{"compound": "gaseous Ir(MeCp)(chd)", "system": "10 Pa in 100 Pa of N2, chd: 1,3-cyclohexadiene", "method": "unimolecular rate theory on r²SCAN-D4//PBE0-D3(BJ)", "remark": "the same calculation in ωB97M-V missed its lab check on main-group rates; faster routes may be missing", "log10 of the upper limit to the total single-step unimolecular decomposition rate in s⁻¹ at 100 °C": -30.2, "log10 of the upper limit to the total single-step unimolecular decomposition rate in s⁻¹ at 200 °C": -19.7, "log10 of the upper limit to the total single-step unimolecular decomposition rate in s⁻¹ at 300 °C": -12.8, "log10 of the upper limit to the total single-step unimolecular decomposition rate in s⁻¹ at 400 °C": -7.9, "T at which k_uni,max = 0.01 s⁻¹ (upper bound, all one-step unimolecular decomposition channels) [°C]": 585}
{"compound": "4-layer WS2 with AbA CaC AbA BaB stacking", "system": "sites lettered from the bottom, anions in capitals", "method": "HSE06 on r²SCAN+rVV10 geometries", "remark": "not checked against measurements", "VBM at Γ relative to the vacuum level above [eV]": -5.574, "layer 1 contribution to the VBM (layers counted from the bottom) [%]": 10, "layer 2 contribution to the VBM (layers counted from the bottom) [%]": 37, "layer 3 contribution to the VBM (layers counted from the bottom) [%]": 42, "layer 4 contribution to the VBM (layers counted from the bottom) [%]": 12, "CB edge position (K point) vs. top vacuum level [eV]": -3.854}
{"compound": "monoclinic ZrO2", "space_group": "P21/c", "system": "interstitial N, charge +2, spin 1/2, about C1 symmetry, nucleus: O with 3 Zr at 2.04 to 2.15 Å, 2.56 Å from the atom with the most spin", "method": "DD-PBE0 on HSE06 geometries", "Fermi contact hyperfine coupling a_iso of ¹⁷O [MHz]": -3.70, "axial component of the ¹⁷O hyperfine tensor, (A∥ − A_iso)/2 [MHz]": -1.79, "¹⁷O quadrupolar coupling constant CQ [MHz]": -0.76, "Voronoi atomic spin population ρ [electrons]": 0.009}
{"compound": "zircon-type HfSiO4", "system": "N–vacancy defect pair (N_O–V_O), charge 0, spin 1/2, about Cs symmetry, nucleus: Si with 1 N at 1.63 Å and 2 O at 1.64 Å, with the most spin", "method": "PBEsol on HSE06 geometries", "remark": "this charge is never the stable one", "Voronoi atomic spin population ρ [electrons]": 0.424}
{"compound": "Al/Ta(110) (single adatom)", "system": "unreacted with the surface", "method": "RPBE", "remark": "the same calculation in r2SCAN+rVV10 missed its lab check", "binding energy relative to the free atom (positive = bound) [eV]": 3.30}
{"compound": "vapor-phase conversion of GeCl4 and AlH3 into GeHCl3 and AlH2Cl by exchange of ligands", "method": "PBE0-D3(BJ)//ωB97X-D3(BJ)", "remark": "not checked against measurements", "enthalpy of reaction at 298 K [kJ mol⁻¹]": -103.6}
{"compound": "CsCl-type CaPd", "space_group": "Pm-3m", "system": "r2SCAN structure", "method": "r²SCAN + Boltzmann transport with a constant relaxation time", "remark": "this method missed its lab check on Hall coefficients for a constant mean free path", "ordinary RH at 295 K (low-field limit, negative if electron-like) [×10⁻¹⁰ m³/C]": -4.03}
{"compound": "SiHMe3 adsorbed on Si(100)-(2×1), with one NH2 and one H on each dimer, and every NH2 on the same side of the row", "system": "coverage 0.85 per nm², intact", "method": "r²SCAN+rVV10", "remark": "not checked against measurements", "binding energy to the surface (negative if bound) [eV]": -0.38}
{"compound": "reaction NiCp(NO)* → Ni(cyclo[CCHCHCHCH])(NO)* + H* on Ni(111)", "method": "optB88-vdW//rev-vdW-DF2", "remark": "the same calculation in rev-vdW-DF2 missed its lab check", "forward activation barrier from the adsorbed reactant [eV]": 0.89, "apparent activation energy relative to the gas-phase reactant [eV]": -1.35}
{"compound": "V_O+2H complex in a-GaZnO (Ga:Zn = 5:1)", "system": "8 sampled sites that can trap electrons, Fermi level at the conduction band minimum", "method": "HSE06 hybrid DFT", "remark": "a learned potential made the glass; not checked against measurements", "proportion of sites with a stable charge of 0 [%]": 88, "proportion of sites with a stable charge of +2 [%]": 12}
{"compound": "*CH3CH2CH → *CH3CH2C + *H on the Ni/Si-terminated NiSi(111) facet", "method": "optB88-vdW//rev-vdW-DF2", "remark": "the same calculation in rev-vdW-DF2 missed its lab check", "forward activation barrier from the adsorbed reactant [eV]": 1.17}
{"compound": "isolated system of one neutral aluminum atom and one neutral technetium atom", "system": "lowest electronic state found, relative to the separate atoms", "method": "scalar-relativistic LDA", "remark": "not checked against measurements", "energy relative to the separated atoms at R = 0.2 Å [eV]": 10241.5, "energy relative to the separated atoms at R = 0.25 Å [eV]": 6276.5, "energy relative to the separated atoms at R = 0.3 Å [eV]": 4094.1, "energy relative to the separated atoms at R = 0.35 Å [eV]": 2825.0, "energy relative to the separated atoms at R = 0.4 Å [eV]": 2032.3, "energy relative to the separated atoms at R = 0.45 Å [eV]": 1474.8}